We ran r²SCAN with spin–orbit coupling on Fe3ZnGe (space group R-3m, no. 166) and found that its magnetocrystalline anisotropy K is -1.09 MJ/m³ and its magnetocrystalline energy is -0.16 meV per magnetic atom.